* orthorhombic Cd4SeS3 (Pmn2_1): r²SCAN+rVV10 volume 25.8 Å³ per atom